Simulation summary

Y(Hf)-Cu(i) in monoclinic HfO2 (P2_1/c) (charge -1, spin 1/2, about C1 symmetry, nucleus: O with 4 Hf at 2.10 to 2.32 Å and 1 Cu at 2.19 Å, 2.19 Å from the atom with the most spin) was studied in PBEsol on HSE06 geometries (remark: this charge is never the stable one), where its isotropic hyperfine parameter a for ¹⁷O equals -48.3 MHz, its A_dip(¹⁷O) (A∥ = A_iso + 2A_dip) equals -10.7 MHz, its ¹⁷O CQ equals 1.41 MHz and its site spin magnetisation (Voronoi-cell integration) equals 0.078 electrons.
Si(Al)-Si(Al) in sapphire (Al2O3) (charge +1, spin 1/2, about C1 symmetry, nucleus: O with 3 Al at 1.80 to 1.91 Å, 2.3 Å from the atom with the most spin) was studied in DD-PBE0 on HSE06 geometries (remark: this charge is never the stable one), where its isotropic hyperfine parameter a for ¹⁷O equals -94.5 MHz, its A_dip(¹⁷O) (A∥ = A_iso + 2A_dip) equals -11.8 MHz, its ¹⁷O CQ equals 2.26 MHz and its site spin magnetisation (Voronoi-cell integration) equals 0.084 electrons.